Simulation summary

With r2SCAN, we obtain for Ag2SbS3 [Immm] a CIE 1976 lightness of 66, a color coordinate a* of 1, a CIELAB yellow-blue coordinate b* of -11 and a chroma C* of 11. Calculations on TiVGeC [P63mc] with r2SCAN yield a CIE 1976 lightness of 75, a color coordinate a* of -1, a CIELAB yellow-blue coordinate b* of 2 and a chroma C* of 3. With r2SCAN+rVV10, we obtain for K9O2Br3F [P-3m1] a CIE 1976 lightness of 16, a color coordinate a* of -4, a CIELAB yellow-blue coordinate b* of -16 and a chroma C* of 17. With r2SCAN, we obtain for MgZr2C [P63/mmc] a CIE 1976 lightness of 68, a color coordinate a* of 10, a CIELAB yellow-blue coordinate b* of -1 and a chroma C* of 10.